{"compound": "rhombohedral MgSO", "space_group": "R3m, no. 160", "system": "(0001) plane strained biaxially by +1.6%", "method": "GGA-PBEsol", "ε_⊥ (normal to the (0001) plane) [%]": -0.632}